Simulation summary

At the HSE06 level, the Al-Ni-Sc compound Al₂NiSc [Cmcm, No. 63] (structure optimized with r2SCAN, axes chosen so that b > c > a) shows an average Fermi velocity of 6.54 ×10⁵ m/s.
According to LAK, CsCl-type ScIr (r2SCAN-optimized geometry) has an average Fermi velocity of 7.68 ×10⁵ m/s.